First-principles data

Crystal, Space group, Case, Functional, Result
hexagonal Ba₂Zn₂SiGe, P-6m2, -, LDA, heat of formation -0.47 eV atom⁻¹
monoclinic ScGaAl₂N₄, Pm, pressure: 4 GPa, r2SCAN, unit cell dimension a 5.032 Å; b lattice parameter 3.203 Å; unit-cell edge length c 5.635 Å; mass density 4.108 g cm⁻³; mean nearest-neighbour (NN) spacing 1.900 Å; shortest Ga–neighbor distance in the first coordination shell 1.933 Å
rhombohedral MgCdCa₂O₄, R3m, -, r2SCAN, direction-averaged hole mass mh (harmonic mean) 1.178 m0
tetragonal WVSi₂, P4mm, -, PET-OMAD-S (machine-learned potential), heat of formation -0.39 eV atom⁻¹
Al5AsSb4, Cm, -, r2SCAN, volume per atom 28.0 A^3/atom
cubic TaMo₂, Fd-3m, -, SOGGA, incompressibility 256 GPa
orthorhombic CdSnAsSb, I2₁2₁2₁, -, PBEsol, volume per atom 31.0 A^3/atom
monoclinic Sn₃WSSe₇, Pm, -, r2SCAN, density of states within about 0.4 eV of the Fermi energy 0.259 states/eV per atom